stannite Ag2CdSnSe4 (+3% biaxial strain in the (110) plane) was studied in DFT-PBEsol, where its strain energy equals 11.13 meV/atom and its mean in-plane stress σ∥ (positive = tensile) equals 2.212 GPa.
InZn (No. 12) was studied in HISS+SOC, where its volume equals 20.6 A^3/atom.
Within DFT-HSE06, Pt6CdAg3 (No. 6) (+1.5% biaxial strain in the (010) plane) (remark: doubtful) is found to have a strain energy of 6.745 meV/atom.
Within DFT-PBEsol, CaLaCd2 (No. 225) is found to have a DOS near EF (about ±0.2 eV) of 0.721 states/eV per atom, an average Fermi velocity of 4.582 10⁵ m/s, an isotropically averaged Drude plasma energy of 4.311 eV and a ⟨ρλ⟩ (orientational average) of 13.30 10⁻¹⁶ Ω m².
WNbCu3Al3 (P4mm) was studied in BEEF-vdW, where its volume equals 14.7 A^3/atom.
3C-silver (+2% uniaxial strain along [110], other dimensions held) was studied in SCC-DFTB (tight binding), where its DOS near EF (about ±0.2 eV) equals 0.343 states/eV per atom, its average Fermi velocity equals 11.58 10⁵ m/s, its strain energy equals 3.257 meV/atom and its uniaxial stress (tension positive) equals 2.680 GPa.
Within HSE12s, ordered Ge0.375Si0.625 (No. 160) is found to have a theoretical band gap of 0.95 eV.
Within DFT-HSE06, MgScZr (No. 156) is found to have a DOS near EF (about ±0.2 eV) of 0.749 states/eV per atom, a Voigt–Reuss–Hill shear modulus of 36.00 GPa, a Young's modulus (Voigt–Reuss–Hill average) of 89.70 GPa, an elastic modulus C11 of 114.9 GPa, an elastic modulus C12 of 44.29 GPa and an elastic modulus C13 of 16.98 GPa.
Within optPBE-vdW, PS2 (C2) is found to have a theoretical band gap of 1.86 eV.
Sc3In2Al (P4/mmm) was studied in DFT-HSE06, where its DOS near EF (about ±0.2 eV) equals 0.533 states/eV per atom.
HgSnAs2 (No. 122) was studied in DFT-r2SCAN, where its volume equals 28.5 A^3/atom.
Within DFT-HSE06, TiPtO4 (No. 109) (on the lattice of SnPtO4) is found to have a theoretical band gap of 2.13 eV.